Computed values

At the HSE06 level, the (100) surface of alpha-MgH2 (P42/mnm) (6.7 Å film) shows a conduction band minimum below the vacuum level of 2.39 eV.
According to HSE03, tetragonal LiH$_2$N has a theoretical widest DOS gap near the Fermi level E$_F$ of 4.649 eV and a theoretical HOMO-LUMO gap of 4.649 eV.